Simulation summary

[TM] Sr2TiRuO6 in I4/m: DOS near E_F (about ±0.2 eV) = 0.224 states/eV per atom, near-E_F spin polarization = -96.41 %, maximum local spin moment = 1.371 μB